Simulation summary

* β-ZrF4 (-111) surface, reaction Zr* + 4 F* + 4 Hacac(g) → Zr vacancy + Zr(acac)4(g) + 4 HF(g) at a top Zr atom (originally bonded to 6 F), cell area 1.80 nm²: r²SCAN+rVV10 (remark: this method missed its lab check on which materials etch) overall reaction energy, normalized per atom removed 2.81 eV
* β-ZrF4 (100) surface, reaction Zr* + 4 F* + 3 SiCl4(g) → Zr vacancy + ZrFCl3(g) + 3 SiFCl3(g) at a top Zr atom (originally bonded to 6 F), cell area 1.54 nm²: RPBE//r²SCAN+rVV10 (remark: r2SCAN+rVV10 missed its lab check on which materials etch) overall reaction energy, normalized per atom removed -0.01 eV
* bulk AlF3 [R-3c], etch reaction AlF3(s) + 3 HCl(g) → AlCl3(g) + 3 HF(g): rev-vdW-DF2//r²SCAN+rVV10 (remark: only r2SCAN+rVV10 has a lab check's verdict) overall reaction energy, normalized per atom removed 3.55 eV
* LaF3(0001), reaction La* + 3 F* + 2 Hhfac(g) → La vacancy + LaF(hfac)2(g) + 2 HF(g) at a top La atom (originally bonded to 9 F), cell area 1.33 nm²: r²SCAN+rVV10 (remark: this method missed its lab check on which materials etch) overall reaction energy, normalized per atom removed 5.39 eV